{"compound": "MnPTe3", "space_group": "R-3", "method": "PBE with spin-orbit coupling in second variation", "magnetocrystalline anisotropy constant K (PBE) [MJ/m³]": -2.94, "MAE per magnetic atom (PBE) [meV]": -2.656, "GGA-PBE orbital moment μL of the atom with the largest local moment [Bohr magnetons]": 0.046}